DFT results

| compound | symmetry | method | result |
|---|---|---|---|
| Mg2NF | I41/amd | Boltzmann equation in r²SCAN+rVV10 | relative coherence contribution to the lattice thermal conductivity at 300 K (BTE, r2SCAN) 3.53 %; max/min LTC anisotropy at 300 K (DFT-r2SCAN + BTE) 1.57; minimum principal component of κ_ph(300 K) from the BTE at the r²SCAN level 10.63 W m-1 K-1; mean relative spectral width of the phonon modes at 300 K from Boltzmann transport theory at the r²SCAN level 2.00 %; average lattice thermal conductivity at 300 K from the Boltzmann transport equation with r2SCAN 14.67 W m-1 K-1 |
| HgCdS2 | P3m1 | HSE06 | calculated minimum direct energy gap 1.14 eV; density ρ 6.08 g/cc; E_compound − E_competing phases 2 meV/atom |